{"formula": "monoclinic zirconium dioxide", "sg": "P21/c", "case": "ruthenium on the zirconium site, charge 0, spin 1, about C1 symmetry, nucleus: Zr with 7 O at 2.06 to 2.30 Å, 3.34 Å from the atom with the most spin", "xc": "DD-PBE0 on HSE06 geometries", "remark": "hardly checked against measurements for such a metal; the isotropic part lacks core polarization", "⁹¹Zr anisotropic hyperfine coupling constant b (A∥ = a + 2b) [MHz]": -0.75}